| Formula | Symmetry | Method | Remark | Result | lab value |
|---|---|---|---|---|---|
| Na4Ni3MnO8 | R-3m | r2SCAN | the magnetic order is undecided | net magnetic moment μ 0.06 μB per atom | - |
| Hg2As2O3 | I213 | HSE06+D3 | - | net magnetic moment μ 0.00 μB per atom | - |
| SrEu2Cl6 | P-3 | r2SCAN | - | ΔEf -2.76 eV atom⁻¹ | - |
| Lu4Ir9Ge4 | I4/mmm | PBE | - | ρ 15.56 g/cm^3; ΔE vs. competing phases 110 meV per atom; cohesion energy 6.38 eV atom⁻¹; density of states at the Fermi energy 0.75 per eV per atom | - |
| AcSn2Br7 | Cc | r²SCAN+rVV10 | - | ρ 5.32 g/cm^3; ΔE vs. competing phases 40 meV per atom; cohesion energy 3.53 eV atom⁻¹ | - |
| SrIn2Po4 | Cccm | r2SCAN | - | net magnetic moment μ 0.00 μB per atom | - |
| Mg3Ta6O11 | P-3m1 | PBE | - | ΔEf -2.43 eV atom⁻¹ | - |
| Mn3O8 | R-3m | r²SCAN+U | - | V/N 11.0 Å³/atom | - |
| (PHClF)(PClF2) | P1 | r²SCAN+D4 | - | calculated minimum direct band gap 4.12 eV | - |
| Ti4V3C2N5 | R-3m | r2SCAN | - | ρ 5.63 g/cm^3; ΔE vs. competing phases 50 meV per atom; cohesion energy 6.56 eV atom⁻¹; density of states at the Fermi energy 0.43 per eV per atom | - |
| La2YP2 | I4/mmm | r2SCAN | - | net magnetic moment μ 0.00 μB per atom | - |
| YNb3O6 | Immm | r2SCAN | - | net magnetic moment μ 0.00 μB per atom | - |
| LiHgIr2Te4 | P-3m1 | r2SCAN | - | ρ 9.18 g/cm^3; ΔE vs. competing phases 55 meV per atom; cohesion energy 3.57 eV atom⁻¹; density of states at the Fermi energy 0.19 per eV per atom | - |
| RuReCl6 | P-31m | r2SCAN | - | V/N 25.5 Å³/atom | - |
| Cs2AgAu | R-3m | PBE | - | V/N 54.4 Å³/atom | - |
| α-Fe2O3 | R-3c | r2SCAN | - | ΔEf -1.69 eV atom⁻¹ | formation enthalpy -824.2 kJ/mol (α, 298 K) |